Simulation summary

monoclinic HfO2 in P21/c, Sn on Hf's site next to a vacancy of O, on the O site with 3 Hf neighbours at a mean 2.08 Å, net spin 0 μB at charge 0 and 1 μB at charge -1
functional: DD-r2SCAN
remark: the host also self-traps holes; such values missed their lab check
emission bandwidth at 0 K for hole capture by a center of charge -1: 0.45 eV

4H-SiC in P63mc, interstitial Fe, net spin 0 μB at charge +2 and 1 μB at charge +1, in a metastable form at charge +1
functional: DD-r2SCAN
remark: a lower electronic state was found; such values missed their lab check
emission linewidth at 0 K for electron capture by the +2 charge state: 0.40 eV
emission bandwidth at 0 K for hole capture by a center of charge +1: 0.43 eV

β-silicon nitride, substitutional Zr on the Si site (ZrSi), spin magnetic moments of 1 and 0 μB in charge states -1 and -2, respectively
functional: hybrid DFT (HSE06)
remark: such values missed their lab check
emission bandwidth at 0 K for hole capture by a center of charge -2: 0.73 eV

Si (silicon), N interstitial next to a substitutional S atom (Nᵢ–S_Si), spin magnetic moments of 0 and 1 μB in charge states +1 and 0, respectively
functional: hybrid DFT (HSE06)
remark: depends on the cell's size; such values missed their lab check
emission bandwidth at 0 K for hole capture by a center of charge 0: 0.07 eV